Formula & Symmetry & System & Theory & Remark & Result \\
\hline
*CH3CH2CH2CH → *CH3CH2CH2C + *H on NbSi2(10-12) (Si-terminated) & - & - & harmonic transition-state theory on rev-vdW-DF2 & this method missed its lab check on barriers & log10 of the forward rate constant in s⁻¹ (200 °C) 8.8; log10 of the forward rate constant in s⁻¹ (300 °C) 9.6; log10 of the forward rate constant in s⁻¹ (400 °C) 10.1; log10 of the backward rate constant in s⁻¹ (300 °C, per site at unit coverages) 6.7 \\
the reaction Ti(CH3)Cl3* + AlH3* → Ti(CH3)Cl2* + AlH3Cl* on Al-terminated γ-TiAl(110) & - & - & r²SCAN+rVV10//rev-vdW-DF2 & the same calculation in rev-vdW-DF2 missed its lab check; the slab's lower magnetic state isn't used & activation barrier from the separately adsorbed reactants 1.29 eV \\
a-Al2O3 (7.2 OH/nm²) & - & reaction [C6H6N]* + W(CO)6 → [C6H6N]W(CO)5* + CO at a full inhibitor layer of aniline (bound by aniline + OH* → C6H6N* + H2O; 4.5 per nm²), 1.11 nm² supercell & r²SCAN+rVV10 & not checked against measurements; a structure isn't fully relaxed; from a constrained structure, not a true saddle; one patch of a glass that a learned potential made; the slab has a lower form & transition-state energy (relative to the separated reactants) 4.48 eV; activation barrier (from the adsorbed state) 4.83 eV \\
gaseous SOBr2 & - & name: thionyl bromide & ωB97M-V without VV10//ωB97X-D3(BJ) & - & dipole moment 1.47 D \\
reaction Pt(acac)2* + H* → Pt(acac)* + Hacac* on Si-terminated PtSi(011) (axes b < a < c) & - & Hacac: acetylacetone (enol), acac: acetylacetonate & r²SCAN+rVV10//rev-vdW-DF2 & this method puts whole depositions too far uphill & reaction energy (each species adsorbed separately) -2.95 eV \\
a-InGaZnO4 (cooling rate 3 K/ps) & - & O atom (bonded to 3 In and 1 Ga; 3.73 Å from the defect) at interstitial H (charge -1; as a hydroxyl; nearest metals Ga at 2.4 Å, In at 2.4 Å, Zn at 2.4 Å, In at 2.7 Å and Ga at 3.4 Å) & DFT-r2SCAN & not checked against measurements; a learned potential made the glass; metals trap two of the electrons, and in HSE06 such forms are almost never as stable as charge +1; includes a lasting rearrangement of the glass; without the cell's charged background, about 0.2 eV higher per unit of positive charge; with the core hole its sign may differ & initial-state O 1s binding-energy shift (relative to its element's mean in the defect-free film) 0.79 eV; initial-state O 1s binding-energy shift (relative to the same atom without the defect) -0.07 eV \\
bare InP(110) & - & surface In atom (bonded to 3 P, and to N of the adsorbate; 0.1 Å below the adsorbate-free surface's top heavy atom) beside the adsorbed product of the step SiMe3(NMe2) → SiMe3* + NMe2*, coverage 0.68 per nm² & PBEsol ΔSCF on r²SCAN+rVV10 geometries & its lab check passed, but had no case like this; the product may have lower forms & core-level In 3d5/2 binding-energy shift (relative to the substrate's own line) -0.38 eV \\
gaseous Se(NMe2) & - & name: (dimethylamido)selenium & ωB97M-V//ωB97X-D3(BJ) & - & Se 4p share of the orbital emptied by vertical ionization 60 %; N 2p share of the orbital emptied by vertical ionization 31 %; H 1s share of the orbital emptied by vertical ionization 6 %; root-mean-square radius of the orbital emptied by vertical ionization 1.7 Å \\
the reaction Ti(cyclo[CCHCHCHCH])(CH3)2(Cp)* → Ti(CH3)2(Cp)* + cyclo[CCHCHCHCH]* on N/Ti-terminated TiN(100) & - & - & harmonic transition-state theory on r²SCAN+rVV10//rev-vdW-DF2 & the same calculation in rev-vdW-DF2 missed its lab check on barriers; only an estimate, as no saddle converged & log10 of the forward rate constant in s⁻¹ (200 °C) 6.9; log10 of the forward rate constant in s⁻¹ (300 °C) 8.1; log10 of the forward rate constant in s⁻¹ (400 °C) 8.9 \\
Mg2Ni3P & R-3m & r2SCAN structure & LAK + Boltzmann transport with a constant mean free path & not checked against measurements & transverse orbital magnetoresistance Δρ/ρ (averaged over three axes, with field times mean free path at 100 T nm) 1.3 %; transverse orbital magnetoresistance Δρ/ρ (averaged over three axes, with field times mean free path at 1000 T nm) 40 %; longitudinal orbital magnetoresistance Δρ/ρ (averaged over three axes, with field times mean free path at 100 T nm) 0.91 %; longitudinal orbital magnetoresistance Δρ/ρ (averaged over three axes, with field times mean free path at 1000 T nm) 24 % \\
gas-phase abstraction Ru(EtCp)2 + OH → Ru(cyclo[C(CHCH3)CHCHCHCH])(EtCp) + H2O & - & - & ωB97X-D3(BJ) & - & Hirshfeld charge on the Ru in the first product 0.30 e; O-H distance (new bond in the second product) 0.96 Å; O-H Mayer bond order (new bond in the second product) 1.00; Hirshfeld charge on the O in the second product -0.33 e \\
amorphous indium gallium zinc oxide with an atomic ratio of In:Ga:Zn = 1:3:2 & - & O atom (neighbours Ga at 1.85 Å (which has 3 O), Zn at 2.01 Å (4 O), In at 2.05 Å (4 O); 2.82 Å from the defect) at an O vacancy holding one H (charge 0; as H on metal; the missing O was bonded to 2 Ga and 1 Zn; nearest metals Ga at 1.7 Å, Zn at 2.0 Å, Ga at 2.8 Å, Ga at 3.3 Å and Ga at 3.3 Å) & HSE06 on r²SCAN geometries & a learned potential made the glass; it may ionize in a larger cell; this form is never the stable one in HSE06 & net s spin on the atom (in its PAW sphere) 0.009 electrons; net p spin on the atom (in its PAW sphere) 0.107 electrons \\